DFT results

Within PET-MAD-S 1.6+D3(BJ) (machine-learned potential), an ultrathin sheet of Al2Ga4Se5S (remark: doubtful: the cell and its end members may not have kept one structure) is found to have an E_mix (reference: Al6Se5S and Ga6Se5S sheets of the same type) of -11.66 meV atom⁻¹.
Within DFT-PBEsol, an ultrathin sheet of Al4Ga2Se5S (remark: doubtful: the cell and its end members may not have kept one structure) is found to have an E_mix (reference: Al6Se5S and Ga6Se5S sheets of the same type) of -9.022 meV atom⁻¹.